Computed values

r2SCAN+rVV10 run on trigonal TlPbPuBr6 (space group P-31c, #163) finished: nearest neighbours (Pu–Br) = 2.88 Å, nearest neighbours (Pb–Br) = 3.02 Å, nearest neighbours (Tl–Br) = 3.27 Å
r²SCAN run on AgPd(BF4)F2 (space group P1) finished: electrons per atom (filled shells, F 2p) = 5.5, band centre from the valence band top (filled shells, F 2p) = -5.20 eV
r²SCAN run on rhombohedral KLi6IrO6 (space group R-3m, #166) finished: electron density of states mass = 16 m_e, effective density of conduction states at 300 K = 1.7e+21 per cm³, distance to the next conduction band of its spin = 0.00 eV, hole mass = 11 m_e, hole density of states mass = 10 m_e, effective density of valence states at 300 K = 8.1e+20 per cm³
r²SCAN run on tetragonal BaPdIn2Sn (space group I4mm, #107) finished: electrons per atom (filled shells, In 5p) = 2.1, band centre from the Fermi level (filled shells, In 5p) = -2.84 eV, electrons per atom (filled shells, Sn 5s) = 1.5, band centre from the Fermi level (filled shells, Sn 5s) = -7.12 eV, electrons per atom (filled shells, Sn 5p) = 3.0, band centre from the Fermi level (filled shells, Sn 5p) = -2.31 eV
r2SCAN+rVV10 run on triclinic CdSn2F6·6H2O (space group P-1, #2) finished: electron mass (at 16° from [01−1]) = 0.62 m_e, electron mass (at 7° from the normal to the bc plane) = 1.1 m_e, electron mass (at 15° from [011]) = 1.6 m_e
r²SCAN run on Sc2NiSi2 (space group C2/m) finished: volume = 16 Å³ per atom
r²SCAN run on tetragonal BaCu2SnGe (space group P4/nmm, #129) finished: plasma frequency = 5.09 eV, rms Fermi velocity = 6.79 ×10⁵ m/s, resistivity times mean free path = 13.4 ×10⁻¹⁶ Ω m², lowest plasma frequency = 4.01 eV, highest plasma frequency = 5.55 eV, resistivity times mean free path along best axis = 11.4 ×10⁻¹⁶ Ω m²
HSE06 run on monoclinic Cs3LiTh2S6 (space group C2/m, #12) finished: theoretical least direct gap = 3.64 eV, theoretical band gap with spin-orbit coupling = 3.55 eV, theoretical least direct gap with spin-orbit coupling = 3.60 eV